Simulation summary

When neutral Cu at an interstitial site (Cu(i)) in Ge7C (space group Imm2, #44) (32-atom host supercell) is calculated with DFT-HSE06, the calculated energy gap between occupied and unoccupied states is 0.000 eV.
When the (010) face of Y2Rh2Zn (space group Immm, #71) (slab thickness = 11.6 Å) is calculated with HSE03, the calculated band-gap energy is 0.00 eV.
When a neutral Al vacancy (VAl) (site 2 of 7) in Al7P6As (space group R3m, #160) (56 atoms per supercell, pure elements as reference) is calculated with r²SCAN+rVV10 (remark: doubtful: it includes the strain energy of another functional's geometry), the formation energy E_f is 5.18 eV.
When a (010) film of AlCu (approximately 8 Å thick, indexed in the ordered unit cell, with Sn on the outermost Al sites) is calculated with DFT-HSE06, the calculated band-gap energy is 0.00 eV.
When the (100) surface of Al2PAs (space group Pca21) (13.6 Å film) is calculated with DFT-PBEsol, the EA is 4.31 eV.
We ran PBEsol+DMFT on Pd on the Au site (PdAu) (next to 10 Au and 2 Cr) in CrAu8 (space group I4/mmm, #139) (1 out of 24) and found that its largest long-lived d-shell local moment in the paramagnetic state is 4.478 Bohr magnetons and its maximum short-time (τ = 0) d-shell moment is 4.540 Bohr magnetons.
When TiIn2 (space group Cmmm, #65) is calculated with DFT-r2SCAN, the average volume per atom is 20.2 Å3/atom.
We ran DFT-r2SCAN on neutral antisite Mn on the Ni sublattice (MnNi) (site 2 of 2) in MnNi3 (space group I4/mmm, #139) (32-atom cell, Mn-rich growth conditions) (remark: not the ground state; doubtful: the run may have ended in a false, metastable or unconverged electronic or spin state) and found that its formation energy E_f is -0.13 eV.